cyclo[C(C(CH)(CH₂))CCHC(CH₂)CHCH](ads) → cyclo[C(C(C)(CH₂))CCHC(CH₂)CHCH](ads) + H(ads) on Ru(101̄5) by rev-vdW-DF2 → TS C···H distance (bond cleavage) 1.48 Å, magnitude of the imaginary frequency at the transition state in the rigid-slab approximation 719 1/cm, net QTAIM charge on the adsorbate in the transition state -1.44 e, ZPE(TS) − ZPE(reactant state) -0.18 eV
the reaction CH3C(CH2)CH2* → CH3C(CH)CH2* + H* on Al/Ir-terminated IrAl(110) by rev-vdW-DF2 → TS C···H distance (bond cleavage) 1.48 Å, magnitude of the imaginary frequency at the transition state in the rigid-slab approximation 747 1/cm, net QTAIM charge on the adsorbate in the transition state -0.45 e, ZPE(TS) − ZPE(reactant state) -0.15 eV
reaction Mo(PhEt)2* → Mo(cyclo[C(CHCH3)CHCHCHCHCH])(PhEt)* + H* on Mo(110) precovered with 4.6 CN per nm², 1.75 nm² cell, PhEt: ethylbenzene by rev-vdW-DF2 → TS C···H distance (bond cleavage) 1.56 Å, magnitude of the imaginary frequency at the transition state in the rigid-slab approximation 835 1/cm, net QTAIM charge on the adsorbate in the transition state -0.55 e, ZPE(TS) − ZPE(reactant state) -0.16 eV
surface reaction cyclo[CH₂CHCHCHCHCH](ads) → C₆H₆(ads) + H(ads) on Rh(111) by rev-vdW-DF2 → TS C···H distance (bond cleavage) 1.51 Å, magnitude of the imaginary frequency at the transition state in the rigid-slab approximation 865 1/cm, net QTAIM charge on the adsorbate in the transition state -0.09 e, ZPE(TS) − ZPE(reactant state) -0.13 eV
surface reaction CH₃N(C)CH₂CH₂N(CH₂)CH₃_ads → CH₃N(C)CH₂CH₂N(CH)CH₃_ads + H_ads on CoAl(110), Al/Co termination by rev-vdW-DF2 → TS C···H distance (bond cleavage) 1.64 Å, magnitude of the imaginary frequency at the transition state in the rigid-slab approximation 756 1/cm, net QTAIM charge on the adsorbate in the transition state -1.30 e, ZPE(TS) − ZPE(reactant state) -0.11 eV
the reaction acac* → CH3C(O)CHC(CH2)O* + H* on Al-terminated θ-CuAl2(001), acac: acetylacetonate by rev-vdW-DF2 (remark: the surface itself rearranges) → TS C···H distance (bond cleavage) 1.75 Å, magnitude of the imaginary frequency at the transition state in the rigid-slab approximation 772 1/cm, net QTAIM charge on the adsorbate in the transition state -3.31 e, ZPE(TS) − ZPE(reactant state) -0.20 eV
loss of one H atom from adsorbed HCHO to the surface, forming HCO* and H*, on Si-terminated NbSi₂(101̄2) by rev-vdW-DF2 (remark: the surface itself rearranges) → TS C···H distance (bond cleavage) 1.67 Å, magnitude of the imaginary frequency at the transition state in the rigid-slab approximation 944 1/cm, net QTAIM charge on the adsorbate in the transition state -1.43 e, ZPE(TS) − ZPE(reactant state) -0.17 eV
reaction IrCp(CO)2* + O* → Ir(cyclo[CCHCHCHCH])(CO)2* + OH* on Ir(211) by rev-vdW-DF2 → TS C···H distance (bond cleavage) 1.59 Å, length of the forming H-O bond in the transition state 1.11 Å, magnitude of the imaginary frequency at the transition state in the rigid-slab approximation 853 1/cm, net QTAIM charge on the adsorbate in the transition state -0.88 e, ZPE(TS) − ZPE(reactant state) -0.17 eV
reaction cyclo[CH2CH2CH2CH2CH2]* → cyclo[CH2CH2CH2CH2CH]* + H* on N-terminated ε-TaN(10-11) by rev-vdW-DF2 → TS C···H distance (bond cleavage) 1.45 Å, magnitude of the imaginary frequency at the transition state in the rigid-slab approximation 960 1/cm, net QTAIM charge on the adsorbate in the transition state -0.36 e, ZPE(TS) − ZPE(reactant state) -0.14 eV
the reaction CH3CH(CH3)NCH2* → CH3CH(CH3)NCH* + H* on Si-terminated CoSi2(111) by rev-vdW-DF2 → TS C···H distance (bond cleavage) 1.48 Å, magnitude of the imaginary frequency at the transition state in the rigid-slab approximation 871 1/cm, net QTAIM charge on the adsorbate in the transition state -1.09 e, ZPE(TS) − ZPE(reactant state) -0.15 eV
CH* → C* + H* on Co(0001) by rev-vdW-DF2 → TS C···H distance (bond cleavage) 1.66 Å, magnitude of the imaginary frequency at the transition state in the rigid-slab approximation 826 1/cm, net QTAIM charge on the adsorbate in the transition state -0.62 e, ZPE(TS) − ZPE(reactant state) -0.12 eV
surface reaction CH₃N(CH)CH₂CH₂N(CH₃)CH₃_ads → CH₃N(C)CH₂CH₂N(CH₃)CH₃_ads + H_ads on NiAl(110), Al/Ni termination by rev-vdW-DF2 → TS C···H distance (bond cleavage) 1.47 Å, magnitude of the imaginary frequency at the transition state in the rigid-slab approximation 604 1/cm, net QTAIM charge on the adsorbate in the transition state -0.92 e, ZPE(TS) − ZPE(reactant state) -0.13 eV